First-principles data

orthorhombic CoAl₂TeO₈ [Cmmm] | LAK | maximum spin magnetic moment on a single atom: 0.660 μ_B
trigonal SrMnSeO₆ [P312] | PBEsol+SOC | maximum spin magnetic moment on a single atom: 2.612 μ_B | largest magnitude of the atomic orbital moment μ_L: 0.020 μ_B
trigonal PbMn₂F₆ [P-31m], FM | HSE06 | maximum spin magnetic moment on a single atom: 4.642 μ_B
NpSeO₅, isolated sheet | PBEsol | maximum spin magnetic moment on a single atom: 0.767 μ_B